Simulation summary

Crystal; Space group; Method; avg. 1NN shell distance (Bi site) [angstrom]
Bi4Se3Te3; Cm; PBE+D3(BJ); 2.982